{"formula": "Si(001)-(2×1):H surface (termination intact outside the sites involved)", "case": "band of the symmetric Ge-H stretch of GeH3 bonded to Ge (2 modes per cell) at the reacting site after the step Ge2H6(g) → GeH3* + GeH3* (at neighbouring atoms of two dimers in one row (bare Ge and bare Ge)), cell covering 2.4 square nanometres", "xc": "rev-vdW-DF2", "remark": "the product may have lower forms", "average length of the stretching bonds [Å]": 1.542}
{"formula": "NH₂/NH-terminated β-Si₃N₄(0001) (6.0 NH₂ nm⁻², 6.0 NH nm⁻²)", "case": "band of the antisymmetric N-C stretch of CH3 bonded to N (mixed with the skeletal bend at Hf bonded to five N; rock of CH3 bonded to N; 2 modes per cell) at the reacting site after the step N-H* + Hf(NMe2)4 → N-Hf(NMe2)3* + HNMe2, cell covering 1.5 square nanometres", "xc": "PBEsol", "remark": "the product may have lower forms", "average length of the stretching bonds [Å]": 1.443}
{"formula": "a-SiO₂ (4.1 OH/nm²)", "case": "band of the antisymmetric Si-C stretch of CH3 bonded to Si (mixed with the rock of CH3 bonded to Si; skeletal bend at Si bonded to two C, N and O; one mode per cell) at the reacting site before the step O-H* + O-SiMe2(NMe2)* → (O)2SiMe2* + HNMe2 (earlier: SiMe2(NMe2)2 binds at O-H and loses NMe2 as HNMe2), cell covering 1.5 square nanometres", "xc": "PBEsol", "remark": "one small patch, and a learned potential made the glass", "average length of the stretching bonds [Å]": 1.857}